Compound & Space group & Functional & Result \\
\hline
rhombohedral Li$_{2}$TlLaBr$_{6}$ & R3 & r²SCAN+rVV10 & shortest Li–Br distance 2.67 Å; shortest La–Br distance 2.96 Å; shortest Tl–Br distance 3.19 Å \\
orthorhombic Nd$_{3}$BiO$_{4}$Cl$_{4}$ & Pmm2 & r²SCAN & shortest Bi–O distance 2.23 Å; shortest Nd–O distance 2.34 Å; shortest Nd–Cl distance 3.07 Å \\
CsNpO4 & P21/c & r²SCAN & shortest Np–O distance 1.82 Å; shortest Cs–O distance 3.03 Å \\
tetragonal CaV$_{2}$As$_{2}$ & I4/mmm & r²SCAN & shortest V–As distance 2.50 Å; shortest Ca–As distance 3.17 Å \\
tetragonal LaYAu & P4/nmm & r²SCAN & shortest La–Au distance 2.91 Å; shortest Y–Au distance 2.94 Å \\
orthorhombic SrZnOS & Pca2$_{1}$ & r²SCAN & shortest Zn–O distance 1.95 Å; shortest Zn–S distance 2.42 Å; shortest Sr–O distance 2.46 Å \\
tetragonal NiRu$_{2}$Ir$_{9}$ & P4/mmm & r²SCAN & shortest Ru–Ir distance 2.65 Å; nearest-neighbour Ir–Ir distance 2.69 Å; shortest Ni–Ir distance 2.69 Å \\
Fr2AgSbBr6 & Fm-3m & r²SCAN+rVV10 & shortest Ag–Br distance 2.79 Å; shortest Sb–Br distance 2.79 Å; shortest Fr–Br distance 3.95 Å \\